Computed values

1. V4CdO10 (space group Amm2), +0.75% uniaxial strain along [001]: HSE06 hybrid DFT max. atomic spin moment ms 0.777 μB
2. Ba2AlSiP (space group P21/m): r2SCAN meta-GGA transverse wave speed cT in a polycrystalline solid 2.047 km s⁻¹, ΘD (elastic) 212.7 K
3. Sc2MnCdC (space group P4/mmm): r2SCAN meta-GGA average volume per atom 16.8 A^3/atom
4. Ca₄GaNi₄ (space group C2/m): v2-sregTM DOS within ~0.2 eV of EF 0.541 states/eV per atom